DFT results

- Mg3CdS4 in No. 215, Ga_Cd center, substituted fraction x = 1/8: HSE06 calculated widest gap in the density of states around E_F 2.924 eV, maximum atom-resolved spin moment 0.251 μB
- Y2NiZn in No. 123, (1 1 0) surface plane, 12.1-Å-thick slab: mBEEF (remark: doubtful: it includes the strain energy of another functional's geometry) surface formation energy 1.1 J/m2